DFT results

Q: What does HSE06 give for a La substitutional on Hf complexed with a N substitutional on O in monoclinic hafnium dioxide (charge -1, spin 1/2, on the O site with 4 Hf at a mean 2.20 Å, about C1 symmetry, nucleus: Hf with 6 O at 2.04 to 2.32 Å and 1 N at 2.17 Å, 2.17 Å from the atom with the most spin) (remark: this charge is never the stable one)?
A: The net spin on the atom (in its Voronoi cell) is -0.003 electrons, the net s spin on the atom (in its PAW sphere) is -0.001 electrons, the net p spin on the atom (in its PAW sphere) is -0.001 electrons and the net d spin on the atom (in its PAW sphere) is -0.003 electrons.

Task: estimate the r2SCAN on HSE06 geometries result for a F substitutional on C complexed with a Si-on-C antisite defect in 4H-carborundum in P6₃mc (4H polytype, charge 0, spin 1/2, on the quasi-cubic site of C and the quasi-cubic site of C, about C1 symmetry, nucleus: Si with 4 C at 1.85 to 1.90 Å, 2.97 Å from the atom with the most spin).
Answer: net spin on the atom (in its Voronoi cell) 0.015 electrons

Task: estimate the HSE06 result for Al on Zr's site next to Ta on Zr's site in monoclinic ZrO2 in P21/c (charge +1, spin 1/2, about C1 symmetry, nucleus: Ta with 7 O at 1.95 to 2.26 Å, part of the defect, 4.04 Å from the atom with the most spin) (remark: a lower, rearranged state exists).
Answer: net spin on the atom (in its Voronoi cell) 0.000 electrons

Task: estimate the PBEsol on HSE06 geometries result for Al on Si's site next to interstitial H in HfSiO4 in I41/amd (charge -1, spin 1/2, about C1 symmetry, nucleus: Hf with 8 O at 2.11 to 2.27 Å, 4.17 Å from the atom with the most spin) (remark: this charge is never the stable one).
Answer: net spin on the atom (in its Voronoi cell) 0.008 electrons

Task: estimate the r2SCAN on HSE06 geometries result for a Ga substitutional on Si complexed with a P substitutional on Si in low quartz (silicon(IV) oxide) (charge +1, spin 1/2, about C1 symmetry, nucleus: Si with 4 O at 1.59 to 1.69 Å, 1.69 Å from the atom with the most spin) (remark: HSE06, which gave the structure, may spread the hole too far).
Answer: net spin on the atom (in its Voronoi cell) -0.015 electrons

Q: What does r2SCAN on HSE06 geometries give for a vanadium substitutional on Si in beta-trisilicon tetranitride (charge -1, spin 1, about Cs symmetry, nucleus: N with 2 Si at 1.69 Å and 1 V at 1.94 Å, 1.94 Å from the atom with the most spin)?
A: The net spin on the atom (in its Voronoi cell) is 0.030 electrons.

Q: What does r2SCAN on HSE06 geometries give for a B-on-N antisite defect complexed with a Si substitutional on B in hexagonal boron nitride (at the measured lattice, charge 0, spin 1/2, about Cs symmetry, nucleus: N with 3 B at 1.43 to 1.46 Å, 2.54 Å from the atom with the most spin, mean of 2 alike)?
A: The net spin on the atom (in its Voronoi cell) is 0.027 electrons.

Task: estimate the r2SCAN on HSE06 geometries result for an Os substitutional on Ti in tetragonal strontium titanium oxide (charge +3, spin 1/2, about C1 symmetry, nucleus: Ti with 6 O at 1.86 to 2.11 Å, 4.0 Å from the atom with the most spin, mean of 2 alike) (remark: some of the distortion may be the host's own).
Answer: net spin on the atom (in its Voronoi cell) 0.002 electrons

Q: What does DD-PBE0 on HSE06 geometries give for a substitutional Se dopant complexed with an interstitial Cl atom in diamond cubic elemental silicon (charge 0, spin 1/2, about Cs symmetry, nucleus: Se with 3 Si at 2.41 to 2.47 Å and 1 Cl at 2.69 Å, part of the defect, 2.46 Å from the atom with the most spin) (remark: probably depends on the cell's size; sensitive to the k-mesh)?
A: The net spin on the atom (in its Voronoi cell) is 0.037 electrons.

Task: estimate the HSE06 result for a Hf substitutional on Al complexed with a Mg substitutional on Al in 2H-aluminium nitride (charge +1, spin 1/2, about Cs symmetry, nucleus: Hf with 5 N at 2.01 to 2.92 Å, part of the defect, 5.03 Å from the atom with the most spin).
Answer: net spin on the atom (in its Voronoi cell) 0.002 electrons and net d spin on the atom (in its PAW sphere) 0.002 electrons

Task: estimate the PBEsol on HSE06 geometries result for Hf on Al's site next to interstitial H in θ-Al2O3 in C2/m (charge -1, spin 1/2, on the Al site with 6 O at a mean 1.93 Å, about Cs symmetry, nucleus: Hf with 1 H at 1.96 Å and 6 O at 2.03 to 2.30 Å, part of the defect and with the most spin).
Answer: net spin on the atom (in its Voronoi cell) 0.305 electrons

Q: What does r2SCAN on HSE06 geometries give for a Cu substitutional on La in hexagonal lanthanum(III) oxide in P3̄m1 (charge -1, spin 1/2, about Cs symmetry, nucleus: La with 7 O at 2.36 to 2.82 Å, 4.03 Å from the atom with the most spin, mean of 2 alike)?
A: The net spin on the atom (in its Voronoi cell) is 0.004 electrons.